Simulation summary

According to HSE06, O on C's site with added H near the interface of SiO2 on the polar faces of 4H-SiC (4.2 Å into the 4H-SiC from interface 1, the Si face, (0001), of 4H-SiC against SiO2) (remark: one site in one model; this method missed its lab check) has a transition level above valence band of 4H-SiC (+3/+1) of 0.16 eV, a transition level above valence band of 4H-SiC (+1/0) of 2.81 eV and a transition level above valence band of 4H-SiC (0/-1) of 2.93 eV.